Simulation summary

NbVO<sub>5</sub> in Cc, +1% [010] uniaxial strain / DFT (r2SCAN) / calculated band gap 2.36 eV
C<sub>2</sub>CdN<sub>2</sub>Se<sub>2</sub> in P2<sub>1</sub>/c / PBEsol+D3(BJ) / calculated band gap 2.52 eV
hexagonal Ta<sub>2</sub>N in P-31m, +2.4% [1-100] uniaxial strain / rev-vdW-DF2 / calculated band gap 0.00 eV; vs experiment: unstrained Ta2N (hexagonal, P63/mmc): band gap = 0 eV (metallic, no gap)
Mo<sub>3</sub>S<sub>2</sub>Te<sub>4</sub> in P3m1, at 1.5 gigapascals / sX-LDA / calculated band gap 0.00 eV
FeCo<sub>2</sub>Pt<sub>5</sub> in Imma / DFT-PBEsol / calculated band gap 0.00 eV
Ca<sub>2</sub>ZnSb<sub>2</sub> in C2/m, +2% (010) biaxial strain, out-of-plane dimension fixed / hybrid DFT (HSE06) / calculated band gap 0.29 eV
ordered Ga<sub>0.5</sub>Al<sub>0.5</sub>As in Pmc2<sub>1</sub> / DFT (r2SCAN) / calculated band gap 1.39 eV
SrAg<sub>3</sub>Ga<sub>2</sub> in P6/mmm / DFT (r2SCAN) / calculated band gap 0.00 eV
Ag<sub>4</sub>Mg<sub>5</sub>Tl in P4/mmm, +4.5% (001) biaxial strain, out-of-plane dimension fixed / vdW-DF3-opt2 / calculated band gap 0.00 eV
La<sub>3</sub>CuZrS<sub>7</sub> in P6<sub>3</sub>, -2.4% (10-10) biaxial strain / HISS / calculated band gap 3.15 eV
CsRb<sub>2</sub>Ag<sub>3</sub>As<sub>2</sub> in R-3m, -3% (0001) biaxial strain / DFT (r2SCAN) / calculated band gap 1.37 eV
3C-SiC in F-43m, +1% biaxial strain in the (111) plane / AM05 / calculated band gap 1.17 eV; vs experiment: unstrained SiC (3C, F-43m): band gap = 2.2 eV (298 K)